HSE06 predicts that Cu on the Ga site adjacent to N on the As site (Cu_Ga–N_As) in ZB GaAs (most stable configuration of each charge state) (remark: the spin is unsure; a charge isn't stable at this strain) has a strain-induced change in formation energy of the defect in charge state 0, most favourable orientation, (001) biaxial strain of +2% of 307 meV.